First-principles data

Task: estimate the PBEsol result for the dilute limit of Ru doping in HfZrC2 in P4/mmm.
Answer: dilute heat of solution of Ru 2.20 eV, ruthenium solution energy E_sol at saturation 2.20 eV and lattice volume change per dissolved ruthenium atom -6.7 Å^3

Q: What does r2SCAN give for the dilute limit of Ru doping in AlB2-type titanium diboride in P6/mmm?
A: The dilute heat of solution of Ru is 0.67 eV, the ruthenium solution energy E_sol at saturation is 1.61 eV and the lattice volume change per dissolved ruthenium atom is -0.2 Å^3.

Task: estimate the r2SCAN result for the dilute limit of Ru doping in ScHf4N4 in I4/m.
Answer: dilute heat of solution of Ru 1.80 eV, ruthenium solution energy E_sol at saturation 3.16 eV and lattice volume change per dissolved ruthenium atom -4.6 Å^3

Q: What does r2SCAN give for a dilute Ru solute in Zr5Si4 in P41212?
A: The dilute heat of solution of Ru is -0.01 eV, the ruthenium solution energy E_sol at saturation is 1.00 eV and the lattice volume change per dissolved ruthenium atom is -13.0 Å^3.

Task: estimate the r2SCAN result for a dilute Ru solute in Hf3TiN4 in R-3m.
Answer: dilute heat of solution of Ru 2.38 eV, ruthenium solution energy E_sol at saturation 2.38 eV and lattice volume change per dissolved ruthenium atom -2.4 Å^3

Task: estimate the r2SCAN result for the dilute limit of Ru doping in orthorhombic tungsten monoboride.
Answer: dilute heat of solution of Ru 0.20 eV, ruthenium solution energy E_sol at saturation 0.54 eV and lattice volume change per dissolved ruthenium atom -0.9 Å^3

Task: estimate the r2SCAN result for the dilute limit of Ru doping in Ti2GeSi3 in Pmmn.
Answer: dilute heat of solution of Ru -0.26 eV, ruthenium solution energy E_sol at saturation 1.34 eV and lattice volume change per dissolved ruthenium atom 1.1 Å^3